Simulation summary

PET-OMAD-S (machine-learned potential) predicts that monoclinic Cd4 S4 Se1 Zn1 (Cm, No. 8) has a G_VRH of 18.96 GPa, a VRH Young's modulus of 51.50 GPa, an ω_max(Γ) of the simulation cell of 305.5 cm-1, an alloy formation enthalpy from the Cm parent compounds Cd4ZnS5 and Cd4ZnSe5 of 2.450 meV per atom, a Voigt-Reuss-Hill Poisson ratio ν_VRH of 0.358 and a polycrystalline longitudinal sound velocity of 4.151 km s⁻¹.